DFT-r2SCAN gives the recoil ejection of TiO from the surface of initially bare TiN(100), then modified (N replaced by 2 O: 2.8 per nm²) (kick along the outward normal to the group TiO as a whole, which has 3 Ti-N and 2 Ti-O bonds to the surface and whose Ti lies 1.64 Å below the highest atom, 0.71 nm² cell at 0 K) (remark: not checked against measurements) a frozen-atom removal energy (to take neutral TiO far away with every atom frozen) of 6.92 eV.
DFT-PBEsol predicts that NiSi (Pnma) (MnP-type structure, axes b < a < c, in shear on (101) along [010], other stresses relaxed) (remark: not well converged with the k-mesh, so an early peak may not be real; past the peak, where the crystal may have given way) has a true shear stress (at 11.8% shear strain) of 11.8 GPa.
r²SCAN on r²SCAN+rVV10 geometries predicts that the reaction Si-O + H2O → Si-OH + H-O of one molecule with one Si-O bond in a-SiO2 with a low mass density (single typical site: bond length 1.63 Å, Si under attack with 4 O neighbors, departing O with 2 Si neighbors and a bond angle of 136°) (remark: the same calculation in r2SCAN+rVV10 missed its lab check on reaction energies; the glass is a bond-switching model) has a reaction energy (from the free gas and the empty glass, negative if favourable) of 0.47 eV.
rev-vdW-DF2 gives CH3NC(ads) → CH2NC(ads) + H(ads) on the Ru(0001) surface (remark: this method missed its lab check) an activation barrier from the adsorbed reactant of 0.73 eV.
r²SCAN + T-matrix and Boltzmann transport predicts that Cu substituting for In (Cu_In) in indium phosphide InP (1×10²⁰ cm⁻³ of defects in the -2 charge state, neglecting phonon-carrier scattering) (remark: this method missed its lab check on dopants that give free carriers; the defect's scattering is probably a little low; the change in the bonds probably reaches beyond the atoms calculated) has a lattice thermal conductivity at 200 K of 56.9 W/(m K), a lattice thermal conductivity at 400 K of 29.4 W/(m K) and a lattice thermal conductivity at 600 K of 18.7 W/(m K).
RPBE ΔSCF on r²SCAN+rVV10 geometries predicts that a C atom (bonded to 3 H and Al, and to Ti of the surface; one of 3 alike) of intact adsorbed AlMe3 on clean C54-TiSi2(001) slab (adsorbate coverage of 0.64 per nm²) (remark: its lab check passed, but had no case like this; the thin slab distorts; the surface is metastable, as it has a lower form; a bond of the surface opens) has a core-level C 1s binding energy (from the Fermi level, calibrated to one measured line) of 284.10 eV.
HSE06 on r²SCAN geometries predicts that an O atom (bonded to 3 In; 2.91 Å from the defect) at an O vacancy (charge +2; the missing O was bonded to 4 In; nearest metals In at 2.3 Å, In at 2.5 Å, In at 2.6 Å, In at 2.7 Å and Zn at 3.2 Å) in amorphous In-Zn oxide (In:Zn = 5:1) (remark: such values missed their lab check; a learned potential made the glass) has a quadrupole coupling C_Q of ¹⁷O of 4.72 MHz.
a collision-limit estimate on CCSD(T)//PBE0-D3(BJ) predicts that the gas-phase reaction Ag(hfac)(N2) → Ag(hfac) + N2 (hfac: hexafluoroacetylacetonato) (remark: not checked against measurements) has a log10 of an upper bound on the high-pressure rate constant in s⁻¹ (200 °C) of 12.4.